Calculated properties

Compound	Space group	Case	Theory	Remark	Result	experiment
A-type Y2O3	-	ε_[11-20] = -1%, uniaxial	PBEsol	-	direction-averaged hole mass mh (harmonic mean) 0.874 mₑ; strain energy per atom 0.374 meV atom⁻¹; uniaxial stress (+ tensile, − compressive) -0.887 GPa	-
C17H10N5O8Se4	P-1	-	r2SCAN+D3(BJ)	doubtful	direction-averaged hole mass mh (harmonic mean) 2.493 mₑ	-
tetragonal PbTiO3	-	[110]–[001] shear strain: +1.5%	r2SCAN+SOC	-	direction-averaged hole mass mh (harmonic mean) 0.543 mₑ; strain energy per atom 0.463 meV atom⁻¹; tangential stress 0.743 GPa	-
BaZnO2	P3121	+2% strain along the [0001] axis, no transverse cell relaxation	r2SCAN	-	direction-averaged hole mass mh (harmonic mean) 1.895 mₑ; strain energy per atom 2.488 meV atom⁻¹; uniaxial stress (+ tensile, − compressive) 2.584 GPa	-
BeZn3Cd6S2Te8	P1	-	r2SCAN	-	direction-averaged hole mass mh (harmonic mean) 0.449 mₑ	-
SnGeSe2	Pmn21	+1% strain along the [100] axis, no transverse cell relaxation	r2SCAN	-	direction-averaged hole mass mh (harmonic mean) 0.287 mₑ	-
zinc-blende CdSe	F-43m	+0.75% uniaxial strain along [111]	OFR2	-	direction-averaged hole mass mh (harmonic mean) 0.194 mₑ; strain energy per atom 0.114 meV atom⁻¹; uniaxial stress (+ tensile, − compressive) 0.411 GPa	unstrained CdSe (P63mc): hole mass 0.6 m_e
PbSnS2	Amm2	(001) in-plane biaxial strain of +1%	optB88-vdW	-	direction-averaged hole mass mh (harmonic mean) 0.228 mₑ	-
BeCdHgSe3	Cm	-	GLLB-SC	-	direction-averaged hole mass mh (harmonic mean) 0.260 mₑ	-
AgBC4N4	P-43m	3 GPa	WC	doubtful	direction-averaged hole mass mh (harmonic mean) 3.333 mₑ	-
BaPdS3	P63/mmc	-	r2SCAN	-	direction-averaged hole mass mh (harmonic mean) 0.744 mₑ	-
Ba2PbTe3	P-3m1	-	TPSS	-	direction-averaged hole mass mh (harmonic mean) 0.584 mₑ	-
Ga3N2P	R32	lattice fixed to that of Ga3N2As	r2SCAN+rVV10	-	direction-averaged hole mass mh (harmonic mean) 1.853 mₑ	-
2H-AlN	-	[11-20]–[1-100] shear strain: +2.25%	r2SCAN	-	direction-averaged hole mass mh (harmonic mean) 0.706 mₑ; strain energy per atom 2.222 meV atom⁻¹; tangential stress 3.038 GPa	-
C9H4Cl3IO	P-1	-	r2SCAN+D3(BJ)-ATM	-	direction-averaged hole mass mh (harmonic mean) 2.484 mₑ	-
delafossite LaCuO2	-	(11-20) in-plane biaxial strain of +3%	HSE06	doubtful	direction-averaged hole mass mh (harmonic mean) 2.758 mₑ	-
C	C2/m	-	mBJ	-	direction-averaged hole mass mh (harmonic mean) 0.537 mₑ	C (diamond, Fd-3m): hole mass 1.1 m_e (300 K)
SeO	Ama2	-	LDA	-	direction-averaged hole mass mh (harmonic mean) 0.582 mₑ	-
GaBN2	P-6m2	3 GPa	r2SCAN+D4	doubtful	direction-averaged hole mass mh (harmonic mean) 0.513 mₑ	-
HgMg2S2Se	P3m1	-	PBEsol	-	direction-averaged hole mass mh (harmonic mean) 0.246 mₑ; isotropic shear modulus μ (Hill approximation) 15.83 GPa; Hill Young's modulus EH 43.28 GPa; elastic stiffness coefficient c11 81.92 GPa; elastic stiffness coefficient c12 43.94 GPa	-
PbCdSeTe	P3m1	-	r2SCAN	-	direction-averaged hole mass mh (harmonic mean) 0.448 mₑ	-
BSb	P42/mnm	-	TASK	-	direction-averaged hole mass mh (harmonic mean) 0.236 mₑ	-
YAlN2	C2/m	-	PBEsol	-	direction-averaged hole mass mh (harmonic mean) 0.452 mₑ	-
Sn3Cd3SSe5	P3m1	-	r2SCAN	-	direction-averaged hole mass mh (harmonic mean) 1.076 mₑ	-
Tl3Bi3Te5Se	Cm	-	LDA	-	direction-averaged hole mass mh (harmonic mean) 0.184 mₑ	-
C8H21NO4Se	P-1	-	rVV10	doubtful	direction-averaged hole mass mh (harmonic mean) 3.636 mₑ	-
monoclinic benzene (C6H6)	-	3 GPa	rVV10	doubtful	direction-averaged hole mass mh (harmonic mean) 1.913 mₑ	-
CaTiP2O8	C2/m	-	PBEsol	doubtful	direction-averaged hole mass mh (harmonic mean) 3.405 mₑ	-
ZnSe	R3m	-	N12	-	direction-averaged hole mass mh (harmonic mean) 0.265 mₑ	ZnSe (zincblende, F-43m): hole mass 0.6 m_e (300 K)
C8H7NO2	P21	-	rVV10	doubtful	direction-averaged hole mass mh (harmonic mean) 2.261 mₑ	-
C11H8BrN3O	P-1	at 3 GPa	rev-vdW-DF2	doubtful	direction-averaged hole mass mh (harmonic mean) 1.851 mₑ	-
CCl3F3Ge	C2/m	-	LDA	-	direction-averaged hole mass mh (harmonic mean) 2.157 mₑ	-